* clean Co(0001), ordered monolayer of the thiol C2H6S (R-SH → RS* + ½ H2, R = ethyl), 3.81 molecules/nm², 1 per cell: BEEF-vdW on rev-vdW-DF2 geometries (remark: not checked against measurements; uncertain by about 0.2 μB) change in the ferromagnetic slab's spin moment on coating -0.5 μB per molecule
* clean Ni(111), ordered monolayer of the thiol C2H6S (R-SH → RS* + ½ H2, R = ethyl), 5.5 molecules/nm², 2 per cell: BEEF-vdW on rev-vdW-DF2 geometries (remark: not checked against measurements; uncertain by about 0.2 μB) change in the ferromagnetic slab's spin moment on coating -0.3 μB per molecule